When O vacancy with 2 added H atoms near the amorphous HfO$_2$/amorphous SiO$_2$ interface (1.2 Å into the amorphous HfO2 from interface 1) is calculated with r²SCAN (remark: one site in one model; a nearby site is lower; a lower state of another sort isn't counted; a lower structure may be missing; the passivant doesn't stay bonded at the defect; not checked against measurements), the binding energy relative to 2 separated H interstitials 3.8 Å deep in amorphous HfO$_2$ (positive for binding), with the Fermi level at the a-HfO$_2$ VBM is -1.00 eV.